First-principles data

otherwise H-covered Ge(110), reaction Si3H8(g) → Si3H7* + H* (dissociative adsorption) at two bonded surface atoms (bare Ge and bare Ge), 1.36 nm² cell
functional: transition-state theory on r2SCAN+rVV10
remark: this method missed its lab check on barriers; a lower path may exist
log10 r (r in s⁻¹ per free site), from the gas phase at 1 Torr and 300 °C: -2.8
log10 r (r in s⁻¹ per free site), from the gas phase at 1 Torr and 400 °C: -2.3
log10 r (r in s⁻¹ per free site), from the gas phase at 1 Torr and 500 °C: -2.0
log10 k_ads→TS (k in s⁻¹) at 300 °C: 5.0
log10 k_ads→TS (k in s⁻¹) at 400 °C: 6.1
log10 k_ads→TS (k in s⁻¹) at 500 °C: 6.8

β-Si3N4(0001) with 6.0 NH2 and 6.0 NH per nm², etch step (*N)2(*NH)SiF + HF(g) → (*N)(*NH)SiF2 + *NH (HF breaking the Si-N back bond (to *N)), 1.50 nm² cell
functional: transition-state theory on r2SCAN+rVV10
remark: this method missed its lab check on barriers
log10 r (r in s⁻¹ per free site) from the gas phase at 1 Torr, 250 °C: -3.6
log10 r (r in s⁻¹ per free site) from the gas phase at 1 Torr, 600 °C: -1.4
log10 k_ads→TS (s⁻¹) at 25 °C, adsorbed state as reactant: -11.0
log10 k_ads→TS (s⁻¹) at 250 °C, adsorbed state as reactant: -1.1
log10 k_ads→TS (s⁻¹) at 600 °C, adsorbed state as reactant: 4.2

α-cristobalite SiO2(101) with 4.9 single silanols per nm², reaction In-O-H* + InMe3 → In-O-InMe2* + CH4 (next cycle's ligand exchange; following O-H* + InMe3 → O-InMe2* + CH4 and then O-InMe2* + H2O → O-InMe(OH)* + CH4 and then O-InMe(OH)* + H2O → O-In(OH)2* + CH4; the grafted In is bonded to one O and one OH of the surface), 1.63 nm² cell
functional: transition-state theory on HSE06-D3(BJ)//r2SCAN+rVV10
remark: r2SCAN+rVV10 missed its lab check on barriers; the reference surface relaxed to a lower form; the starting fragment isn't quite the equation's
log10 of the barrier-crossing rate in s⁻¹ per vacant site from the gas phase at 100 °C and 1 Torr: 0.3
log10 of the barrier-crossing rate in s⁻¹ per vacant site from the gas phase at 200 °C and 1 Torr: 0.1
log10 of the barrier-crossing rate in s⁻¹ per vacant site from the gas phase at 300 °C and 1 Torr: -0.1
log10 of the barrier-crossing rate in s⁻¹ per vacant site from the gas phase at 400 °C and 1 Torr: -0.1
log10 surface reaction rate constant (s⁻¹, from the adsorbed state, 100 °C): 2.4
log10 surface reaction rate constant (s⁻¹, from the adsorbed state, 200 °C): 4.4

Si(100)-(2×1), with one H on each dimer atom, reaction Si-H* + GeBr4 → Si-GeBr3* + HBr (ligand exchange on a hydrogen-ended surface), 1.18 nm² cell
functional: transition-state theory on rev-vdW-DF2//r2SCAN+rVV10
remark: not checked against measurements
log10 of the barrier-crossing rate in s⁻¹ per vacant site from the gas phase at 100 °C and 1 Torr: -11.3
log10 of the barrier-crossing rate in s⁻¹ per vacant site from the gas phase at 200 °C and 1 Torr: -8.5
log10 of the barrier-crossing rate in s⁻¹ per vacant site from the gas phase at 300 °C and 1 Torr: -6.7
log10 of the barrier-crossing rate in s⁻¹ per vacant site from the gas phase at 400 °C and 1 Torr: -5.4
log10 surface reaction rate constant (s⁻¹, from the adsorbed state, 100 °C): -4.2
log10 surface reaction rate constant (s⁻¹, from the adsorbed state, 200 °C): -0.5

hydroxylated α-Al2O3 substrate, (0001) face, bridging OH site density 15.3 nm⁻², reaction O-H* + VCl4 → O-VCl3* + HCl (first ligand exchange), slab model with a 1.37 nm² lateral cell
functional: transition-state theory on rev-vdW-DF2//r2SCAN+rVV10
remark: r2SCAN+rVV10 missed its lab check on barriers; other bonds change too
log10 r (r in s⁻¹ per free site), from the gas phase at 1 Torr and 400 °C: 3.3
log10 k_ads→TS (k in s⁻¹) at 100 °C: -2.0
log10 k_ads→TS (k in s⁻¹) at 200 °C: 1.1
log10 k_ads→TS (k in s⁻¹) at 300 °C: 3.2
log10 k_ads→TS (k in s⁻¹) at 400 °C: 4.7

bare bixbyite In2O3(111) surface, ligand transfer O* + PCl3 → O-PCl2* + Cl*, which hands Cl to a top In atom (originally bonded to 5 O), periodic surface cell, 1.78 nm² in area
functional: transition-state theory on RPBE//r2SCAN+rVV10
remark: not checked against measurements; a barrierless path may exist; the barrier may be largely the molecule's release from another site; the ligand ends on another atom
log10 r (r in s⁻¹ per free site) from the gas phase at 1 Torr, 150 °C: -13.2
log10 r (r in s⁻¹ per free site) from the gas phase at 1 Torr, 250 °C: -10.4
log10 r (r in s⁻¹ per free site) from the gas phase at 1 Torr, 350 °C: -8.4

fluorinated (-111) facet of m-HfO2 carrying 18.3 F per square nanometre, ligand transfer F* + AlCl2(CH3) → Cl* + AlFCl(CH3), which hands Cl to a top Hf atom (originally bonded to 5 F and 3 O), periodic surface cell, 1.31 nm² in area
functional: transition-state theory on RPBE//r2SCAN+rVV10
remark: r2SCAN+rVV10 missed its lab check on barriers; a higher saddle may lie on the way; a lower path may exist; other bonds change too; the barrier may be largely the molecule's release from another site; the products lie above the transition state; the starting site has a lower form; the surface is metastable, as it has a lower form; this method's largest rise lies between other states
log10 r (r in s⁻¹ per free site) from the gas phase at 1 Torr, 150 °C: -24.4
log10 r (r in s⁻¹ per free site) from the gas phase at 1 Torr, 250 °C: -19.9
log10 r (r in s⁻¹ per free site) from the gas phase at 1 Torr, 350 °C: -16.7